Simulation summary

Mg4In14Sb17 (Cm) | r2SCAN+rVV10 | magnetization M: 0.00 μB per atom
CuCoInO4 (P4122, tetragonal) | r2SCAN+U | magnetization M: 0.00 μB per atom
Na3AcOs2Si2O12 (Pn-3, cubic) | DFT-HSE06 | theoretical density: 7.47 g/cm^3 | signed distance to the hull of all other phases (positive above): 179 meV/atom
PbMgCd4O2(OH)6F4 (Pm, monoclinic) | r2SCAN+rVV10 | modulus of rigidity (G): 35 GPa | Young modulus: 95 GPa
TiVMn3Sn (P3m1, trigonal) | DFT-PBEsol | modulus of rigidity (G): 107 GPa | Young modulus: 273 GPa
NiGa3O3 (P321) | DFT-r2SCAN | formation energy per atom: -1.50 eV/atom
Pb2ScSbO6 (R3) | DFT-r2SCAN | calculated direct gap E_g^dir: 3.45 eV
FeInO3 (P63mc, hexagonal) | r2SCAN+U | bulk elastic modulus: 187 GPa